Simulation summary

Formula	Symmetry	System	Functional	Result
Mo5RuPtAl	Pmm2	Ni on the Pt site, 1 out of 4	SCAN+rVV10	DOS near EF (about ±0.4 eV) 0.584 states/eV per atom
Ga2Al2P3Sb	P3m1	-	HSE06 hybrid DFT	computed widest gap in the density of states around EF 0.579 eV; computed energy gap between occupied and unoccupied states 0.579 eV